First-principles data

Calculations on the reaction Al(CH$_{3}$)$_{2}$Cl* → Al(CH$_{3}$)Cl* + CH$_{3}$* on Al-terminated RuAl(100) precovered with 11.2 CO per nm² (A = 1.07 nm²) with r²SCAN+rVV10//rev-vdW-DF2 (remark: the same calculation in rev-vdW-DF2 missed its lab check on clean surfaces' barriers; the layer rearranges into a higher form than its reference, and a lower one may exist; the barrier may be far too high, as the top wasn't joined to the reactant; no saddle, as the path falls straight to the products) yield an energy of the proposed path's top above the adsorbed reactant of 2.92 eV and an energy of the proposed path's top relative to the gas-phase reactant of 2.58 eV. Calculations on the reaction WO2* → WO* + O* on Si-terminated tetragonal WSi2(112) precovered with 12.1 O per nm² (1.24 nm² cell) with rev-vdW-DF2 (remark: this method missed its lab check on clean surfaces' barriers; the surface itself rearranges; the layer rearranges into a higher form than its reference, and a lower one may exist; an adsorbed state may be short-lived; may include a further rebuilding of the surface; no saddle, and the path may rise further) yield an energy of the proposed path's top above the adsorbed reactant of 2.07 eV. With r²SCAN+rVV10//rev-vdW-DF2, we obtain for the reaction Sc(Me-amd)Cp2* → Sc(Me-amd)(Cp)* + (Cp)* on Al/Sc-terminated Al3Sc(111) precovered with 6.9 H per nm² (2.03 nm² cell, Me-amd: N,N'-dimethylacetamidinate) (remark: the same calculation in rev-vdW-DF2 missed its lab check on clean surfaces' barriers; the search may have missed a lower arrangement of the layer; the barrier may be far too high, as the top wasn't joined to the reactant; no saddle, as the path falls straight to the products) an energy of the proposed path's top above the adsorbed reactant of 0.78 eV. Calculations on the reaction SiH2Cl2* → SiHCl2* + H* on Ru/Si-terminated CsCl-type RuSi(110) precovered with 16.5 Ru per nm² (0.97 nm² cell) with RPBE//rev-vdW-DF2 (remark: the program warned about an electronic state; an adsorbed state may be short-lived; it may split as it lands; the surface itself rearranges; no saddle was found on the path; further bonds break past the saddle; the reactant is unbound in this method, so this means little; the top lies below the separated reactants or products) yield an energy of the proposed path's top above the adsorbed reactant of -0.17 eV. Calculations on the elementary step Al(C$_{2}$H$_{5}$)$_{3}$* → Al(C$_{2}$H$_{5}$)$_{2}$* + C$_{2}$H$_{5}$* over Al/Cu-terminated CuAl$_{2}$(101) (θ phase) with r²SCAN+rVV10//rev-vdW-DF2 (remark: the same calculation in rev-vdW-DF2 missed its lab check; it probably has a faster way to split; no saddle, as the path falls straight to the products) yield an energy of the proposed path's top above the adsorbed reactant of 0.06 eV and an energy of the proposed path's top relative to the gas-phase reactant of -1.33 eV.